DFT results

When initially clean Cu(100) after adsorption of 23.7 F atoms per nm² (A = 1.01 nm² per surface cell) is calculated with r²SCAN+rVV10 (remark: a rebuilt layer, which a real surface needn't reach; from a provisional projection), the mean F-Cu ICOHP (added F bonded to 3 Cu, with at least one of those over 0.6 Å above it) is -1.16 eV and the mean F-Cu bond order ICOBI (added F bonded to 3 Cu, with at least one of those over 0.6 Å above it) is 0.13.